DFT results

Si, interstitial H atom paired with Pd at a substitutional site (Hᵢ–Pd_Si), charge 0, spin 1/2, about C1 symmetry, nucleus: Si with 4 Si at 2.34 to 2.36 Å, 5.97 Å from the atom with the most spin / r2SCAN on HSE06 geometries (remark: the isotropic part lacks core polarization) / isotropic part of the ²⁹Si hyperfine tensor: -26.5 MHz / b(²⁹Si) (A∥ = a + 2b): -4.27 MHz
4H-CSi, B incorporated on the Si sublattice paired with B incorporated on the C sublattice (B_Si–B_C), 4H polytype, charge -1, spin 1/2, on the hexagonal site of Si and the quasi-cubic site of C, about Cs symmetry, nucleus: Si with 3 C at 1.89 to 1.91 Å and 1 B at 1.94 Å, 1.94 Å from the atom with the most spin / r2SCAN on HSE06 geometries (remark: the isotropic part lacks core polarization) / isotropic part of the ²⁹Si hyperfine tensor: 13.6 MHz / b(²⁹Si) (A∥ = a + 2b): -0.82 MHz
N₂OSi₂ (Cmc2₁), O vacancy paired with C incorporated on the N sublattice (V_O–C_N), charge 0, spin 1/2, about C1 symmetry, nucleus: Si with 1 O at 1.63 Å, 2 N at 1.72 Å and 1 C at 1.82 Å, 1.82 Å from the atom with the most spin / DD-PBE0 on HSE06 geometries (remark: the isotropic part lacks core polarization) / isotropic part of the ²⁹Si hyperfine tensor: 37.8 MHz / b(²⁹Si) (A∥ = a + 2b): 0.94 MHz
β-N₄Si₃, N vacancy paired with O incorporated on the N sublattice (V_N–O_N), charge +1, spin 1/2, on the N site with 3 Si at a mean 1.73 Å and the N site with 3 Si at a mean 1.74 Å, about Cs symmetry, nucleus: Si with 3 N at 1.72 to 1.75 Å, 2.71 Å from the atom with the most spin / DD-PBE0 on HSE06 geometries (remark: this charge is never the stable one; the isotropic part lacks core polarization) / isotropic part of the ²⁹Si hyperfine tensor: -243 MHz / b(²⁹Si) (A∥ = a + 2b): -19.0 MHz